DFT results

[HSE06-D3(BJ)//r2SCAN+rVV10] six-coordinate site of α-AlF3(01-12), reaction Al* + 3 F* + 3 HBr(g) → Al vacancy + AlBr3(g) + 3 HF(g) at a top Al atom (originally bonded to 6 F), 1.92 nm² cell (remark: r2SCAN+rVV10 missed its lab check on which materials etch): energy change of the overall reaction per etched atom = 5.69 eV